Calculated properties

At the LAK on r2SCAN geometries level, a Ga atom (neighbours O at 1.81, 1.83, 1.89 and 1.92 Å; nearest metal Ga at 2.72 Å; 3.09 Å from the defect) at interstitial H (charge +1; as a hydroxyl; nearest metals Zn at 2.3 Å, Ga at 2.4 Å, Zn at 2.8 Å, Ga at 3.0 Å and Ga at 3.1 Å) in a-GaZnO (Ga:Zn = 2:1) (remark: such values missed their lab check; a learned potential made the glass) shows a ⁷¹Ga quadrupole coupling C_Q (eQV_zz/h) of -24.3 MHz and an electric-field-gradient (EFG) asymmetry η of 0.67.

At the r2SCAN with semicore states level, a Ga atom (bonded to 4 O at 1.83 to 1.95 Å) in a-InGaO (In:Ga = 2:1) (melt-quench model no. 7, without defects) (remark: such values missed their lab check; a learned potential made the glass) shows a ⁷¹Ga quadrupole coupling C_Q (eQV_zz/h) of 30.2 MHz.